DFT results

When an Al atom (bonded to 2 C and Cl, and to N of the surface) of intact adsorbed AlMe2Cl on clean TiN(100) slab (coverage 0.86 × 10¹⁴ cm⁻²) is calculated with RPBE ΔSCF on r2SCAN+rVV10 geometries (remark: its lab check passed, but had no case like this; its calibration, in a metal, may not carry over), the core-level Al 2p3/2 binding energy (from the Fermi level, calibrated to one measured line) is 73.97 eV. We ran HISS on interstitial H near the interface of HfO2/SiO2 on Si(110) (0.1 Å into the amorphous SiO2 from interface 3, the second interface of SiO2 with HfO2, bonded to 1 O at charge +1, bonded to 2 Hf at charge -1) (remark: one site in one model; one charge is only metastable; the same calculation in HSE06 missed its lab check) and found that its transition level above valence band of Si (+1/0) is 2.61 eV. When an O atom (bonded to H and C; donating an H bond to O) of intact adsorbed acetylacetone (enol) on bare Co(0001) (coverage 1.19 per nm²) is calculated with r2SCAN+rVV10, the bond length O-H is 0.97 Å, the bond length O-C is 1.38 Å, the hydrogen-bond length from H to its acceptor (donated to O) is 2.04 Å and the height above the adsorbate-free surface's top heavy atom is 2.7 Å. When As on Ga's site in CuAu-I ordered InGaAs2 in P-4m2 (In and Ga in alternate (001) planes (the real alloy is mostly random), charge +2, atom: In with 4 As at 2.61 to 2.68 Å, 4.2 Å from the defect) is calculated with PBEsol ΔSCF on r2SCAN geometries (remark: such values missed their lab check, which had only other elements; one k-point can split like atoms by about 0.3 eV; less sure, as charge may have moved towards the hole), the core-level In 3d binding-energy shift (relative to the perfect crystal) is 0.44 eV.